At the vdW-DF-C09 level, a 2D sheet of InSe (uniaxial ε = +1.6% along the shortest lattice translation) shows an EA of 4.42 eV.
According to N12-SX, a 2D sheet of InB₃N₂P₂ (remark: doubtful) has an EA of 3.47 eV.
According to HSEsol, a 2D sheet of SnInBiTe₄ (ε_xx = +3%, other strain components zero, x ∥ shortest lattice vector) (remark: doubtful) has an EA of 4.28 eV.
At the DFT-PBEsol level, a 2D sheet of ZrSe₃ (under an in-plane biaxial strain of +4.8%) shows an EA of 4.74 eV.
At the MS2 level, a 2D sheet of ordered AuBr₀.₅I₀.₅ (remark: doubtful) shows an EA of 5.10 eV.
According to rev-vdW-DF2, a 2D sheet of GeSc₂Se₄ (remark: doubtful) has an EA of 5.19 eV.
At the DFT (LDA) level, a sheet of SnZnSe2 (+2.4% biaxial strain in its plane) (remark: doubtful) shows an EA of 4.78 eV.
According to HSE06@PBE, a 2D sheet of Ge₃TeSeS₄ (at the lattice parameters of Sn₃TeSeS₄) (remark: doubtful) has an EA of 5.62 eV.
At the DFT (LDA) level, a 2D sheet of SnPbSe₂ (remark: doubtful) shows an EA of 4.48 eV.
At the optPBE-vdW level, a 2D sheet of ordered Hf₀.₈Zr₀.₂Se₂ (under an in-plane biaxial strain of +1.5%) shows an EA of 5.08 eV.
At the DFT-PBEsol level, a 2D sheet of ordered AlTe₀.₅Se₀.₅ (remark: doubtful) shows an EA of 3.87 eV.
At the DFT-r2SCAN level, a 2D sheet of Sn₃S₄Se₂ (under an in-plane biaxial strain of +3%) shows an EA of 5.33 eV.
According to DFT-HSE06, a 2D sheet of ordered InTe₀.₅Se₀.₅ (remark: doubtful) has an EA of 4.28 eV.
According to HSE06@PBE, a sheet of Sb2SeS2 (+3% biaxial strain in its plane) has an EA of 4.25 eV.
At the WC level, a sheet of InI3 shows an EA of 4.49 eV.
At the DFT-r2SCAN level, a 2D sheet of CdCl₂ shows an EA of 3.73 eV.
According to r²SCAN+rVV10, a 2D sheet of ordered HfSe₀.₇₅Te₁.₂₅ has an EA of 4.77 eV.
At the r²SCAN+rVV10 level, a sheet of Mo2S2SeTe (+2.4% biaxial strain in its plane) (remark: doubtful) shows an EA of 4.67 eV.
At the GAM level, a sheet of W2S3Te (remark: doubtful) shows an EA of 4.09 eV.
At the DFT-HSE06 level, a 2D sheet of TiS₂ (at the lattice parameters of HfS₂) shows an EA of 5.39 eV.
According to DFT-PBEsol, a 2D sheet of ScAlCl₆ (under an in-plane biaxial strain of +3%) has an EA of 4.37 eV.
According to DFT-PBEsol, a sheet of NbSe2Cl2 (+1% uniaxial strain in its plane, at right angles to a shortest lattice vector) has an EA of 4.21 eV.
According to DFT-PBEsol, a sheet of B2NAs has an EA of 4.04 eV.
At the revTPSS level, a 2D sheet of AgP₂BiSe₆ (remark: doubtful) shows an EA of 4.13 eV.
According to vdW-DF3-opt2, a sheet of Sn2SeTe has an EA of 3.66 eV.
According to DFT-HSE06, a sheet of SnO (remark: doubtful: this k-mesh is coarse for a metal) has an EA of 2.09 eV.
According to DFT-PBEsol, a 2D sheet of As₂Se₃ has an EA of 4.42 eV.
According to DFT (LDA), a 2D sheet of B₂NSb has an EA of 4.65 eV.
At the LDA+SOC level, a sheet of In2SeS (remark: doubtful) shows an EA of 4.77 eV.
At the DFT-r2SCAN level, a 2D sheet of SnMoS₄ (under an in-plane biaxial strain of +0.8%) shows an EA of 5.91 eV.
According to WC, a 2D sheet of ScGeBiTe₄ (under an in-plane biaxial strain of +1.5%) (remark: doubtful) has an EA of 5.00 eV.
At the DFT (LDA) level, a 2D sheet of WSSe (remark: doubtful) shows an EA of 4.20 eV.